Formula  Symmetry  System  Method  Remark  Result  experimental value
WC-type ruthenium monoboride  -  biaxial ε_∥ = -2%, (10-10) plane  SCAN  -  average DOS within approximately ±0.2 eV of the Fermi level 0.251 states/eV per atom; average Fermi velocity 7.278 10⁵ m/s; E_strained − E_unstrained 19.67 meV atom⁻¹; half-trace of the in-plane stress tensor (compression negative) -16.23 GPa  -
L12 Pd3Ti  No. 221  (001)-plane biaxial strain: +2%, cell clamped out of plane  rVV10  -  average DOS within approximately ±0.2 eV of the Fermi level 0.810 states/eV per atom; average Fermi velocity 1.736 10⁵ m/s; E_strained − E_unstrained 12.60 meV atom⁻¹; half-trace of the in-plane stress tensor (compression negative) 6.967 GPa  -
V2Na2MgBaO8  No. 147  -  DFT-r2SCAN  doubtful  directionally averaged hole effective mass (harmonic mean) 5.803 m_e  -
indium aluminum sulfide (InAlS3)  No. 36  -  HSE06+D3(BJ)  -  effective mass of electrons 0.34 m_e  -
scandium yttrium oxide (Sc5YO9)  No. 157  -  DFT-HSE06  -  density 4.454 g/cm³; average nearest-neighbour interatomic distance 2.104 Å; lattice parameter a 5.908 Å; c-axis lattice parameter 5.646 Å; mean radius of the first coordination shell around the scandium site 2.192 Å  -
KNaAu2Te2  Amm2  -  r²SCAN+D3(BJ)  -  V/N 31 Å^3/atom  -
NaLi2Tl2Br5  Cm  -  PET-MAD-S 1.6 (machine-learned potential)  doubtful: the cell and its end members may not have kept one structure  E_mix (ref. Na3Tl2Br5 and Li3Tl2Br5, both C2/m) 14.29 meV atom⁻¹  -
magnesium bismuth arsenide (Mg2Bi3As)  No. 5  -  DFT-PBEsol  -  formation enthalpy -0.1 eV per atom  -
Ba-Au-Zn compound Ba2Au2Zn  No. 71  -  PET-OMat-S (machine-learned potential)  -  frequency of the lowest Γ-point optical mode (negative values denote imaginary frequencies) 44.05 1/cm  -
Hg2Be4S3Se3  P3m1  -  SevenNet-0 (machine-learned potential)  -  Hill shear modulus 25.31 GPa; Young's modulus (Voigt–Reuss–Hill average) 66.53 GPa; elastic stiffness coefficient c11 88.95 GPa; elastic stiffness coefficient c12 43.35 GPa; elastic stiffness coefficient c13 38.22 GPa; elastic stiffness coefficient c33 123.4 GPa  -
hafnium zirconium vanadium nitride (Hf2ZrVN4)  No. 47  -  DFT-r2SCAN  -  density 10.27 g/cm³; average nearest-neighbour interatomic distance 2.215 Å; lattice parameter a 3.189 Å; b-axis lattice constant 4.483 Å; c-axis lattice parameter 6.279 Å; average V-site bond length (6 nearest neighbors) 2.217 Å  -
zirconium silver arsenide (Zr2AgAs4)  No. 115  -  DFT-PBEsol  -  formation enthalpy -0.7 eV per atom  -
Sn3Pt4SiS4  No. 1  -  DFT-PBEsol  -  longitudinal acoustic velocity (polycrystalline average) 4.835 km/s; aggregate shear-wave velocity V_S 2.638 km/s; θ_D^el 332.3 K  -
AlNbO4  Pnc2  -  WC  doubtful: it includes the strain energy of another functional's geometry  formation enthalpy -2.9 eV per atom  -
strontium gold oxide (SrAu2O2)  No. 141  -  DFT-r2SCAN  -  density 9.733 g/cm³; average nearest-neighbour interatomic distance 2.120 Å; lattice parameter a 5.830 Å; c-axis lattice parameter 10.31 Å; mean bond length at the Sr site for 2-fold coordination 2.437 Å  -
dinickel germanide (Ni2Ge)  No. 189  -  PET-OMat-S (machine-learned potential)  -  formation enthalpy -0.3 eV per atom  Ni2Ge (Pnma): formation enthalpy = -111 kJ/mol